Calculated properties

SnTiHf (#189) by DFT-r2SCAN => Bader volume averaged over Hf sites 18.3 Å³, Bader volume averaged over Ti sites 13.4 Å³, Bader volume averaged over Sn sites 29.5 Å³
NiSeO4 (#31) by r²SCAN+U => Bader volume averaged over Ni sites 9.2 Å³, Bader volume averaged over Se sites 7.9 Å³, Bader volume averaged over O sites 12.8 Å³
Ca2Cu6Sb5 (I4/mmm) by DFT-r2SCAN => Bader volume averaged over Ca sites 15.4 Å³, Bader volume averaged over Cu sites 15.9 Å³, Bader volume averaged over Sb sites 29.4 Å³
SrZnGa3 (I-4m2) by DFT-r2SCAN => Bader volume averaged over Sr sites 19.0 Å³, Bader volume averaged over Zn sites 18.5 Å³, Bader volume averaged over Ga sites 21.4 Å³
Bi2Pb3Po2S4 (#166) by r²SCAN+rVV10 => Bader volume averaged over Pb sites 24.6 Å³, Bader volume averaged over Bi sites 26.2 Å³, Bader volume averaged over Po sites 41.7 Å³, Bader volume averaged over S sites 28.0 Å³
Rb2Pb2Te2Se (C2/m) by r²SCAN+rVV10 => Bader volume averaged over Rb sites 31.1 Å³, Bader volume averaged over Pb sites 34.9 Å³, Bader volume averaged over Te sites 54.1 Å³, Bader volume averaged over Se sites 44.5 Å³
Hg3GeTe2F6 (#12) by r²SCAN+rVV10 => Bader volume averaged over Hg sites 25.7 Å³, Bader volume averaged over Ge sites 5.5 Å³, Bader volume averaged over Te sites 31.1 Å³, Bader volume averaged over F sites 14.6 Å³
Be2Ni3Si2 (#160) by DFT-r2SCAN => Bader volume averaged over Ni sites 14.3 Å³, Bader volume averaged over Be sites 2.2 Å³, Bader volume averaged over Si sites 13.2 Å³
CsHS3 (#4) by r²SCAN+rVV10 => Bader volume averaged over Cs sites 37.1 Å³, Bader volume averaged over H sites 4.7 Å³, Bader volume averaged over S sites 30.1 Å³
Zn3Zr4 (#139) by DFT-r2SCAN => Bader volume averaged over Zr sites 19.7 Å³, Bader volume averaged over Zn sites 18.9 Å³
PtNi (#6) by DFT-r2SCAN => Bader volume averaged over Ni sites 10.4 Å³, Bader volume averaged over Pt sites 16.2 Å³
Sr5P8 (C2/m) by r²SCAN+rVV10 => Bader volume averaged over Sr sites 19.7 Å³, Bader volume averaged over P sites 29.3 Å³
In2BiTe4 (#87) by r²SCAN+rVV10 => Bader volume averaged over Bi sites 37.7 Å³, Bader volume averaged over In sites 22.1 Å³, Bader volume averaged over Te sites 42.1 Å³
Pt2ZrSc2 (#127) by DFT-r2SCAN => Bader volume averaged over Sc sites 11.0 Å³, Bader volume averaged over Zr sites 19.8 Å³, Bader volume averaged over Pt sites 28.4 Å³
CoAgS2 (#194) by DFT-r2SCAN => Bader volume averaged over Ag sites 22.4 Å³, Bader volume averaged over Co sites 9.0 Å³, Bader volume averaged over S sites 18.6 Å³
SnHfScC (#164) by DFT-r2SCAN => Bader volume averaged over Sc sites 10.8 Å³, Bader volume averaged over Hf sites 13.8 Å³, Bader volume averaged over Sn sites 30.1 Å³, Bader volume averaged over C sites 16.2 Å³